DFT results

compound; symmetry; case; functional; result
Mg4Sn2S3Se3; Cm, #8; -; DFT-HSE06; cell volume per atom 21.6 Å3/atom
Pd7PbP2; I4/mmm, #139; -2.4% biaxial strain in the (001) plane; DFT-PBEsol; "energy relative to the unstrained structure 16.23 meV atom⁻¹; half-trace of the in-plane stress tensor (compression negative) -6.502 GPa"
Mg4Sb2N; I4/mmm, #139; -; TM; DOS near EF (about ±0.2 eV) 0.399 states/eV per atom
CuCd2GaTe4; Pmn21; -; DFT-HSE06; "calculated minimum direct band gap 1.343 eV; median optical transition energy 4.820 eV"